DFT results

Calculations on the reaction Al-O + H2 → Al-H + H-O of one molecule with one Al-O bond in amorphous HfAl2O5 network (at one 1.73 Å bond picked for a low product, with the attacked Al bonded to 4 O, and the leaving O to 3 Al at angles of 116° and 125° to the bond, before the molecule comes) with r2SCAN+rVV10 (remark: a learned potential made the glass) yield a Bader charge of the attacked Al of 2.48 e and a Bader charge of the leaving O of -1.66 e.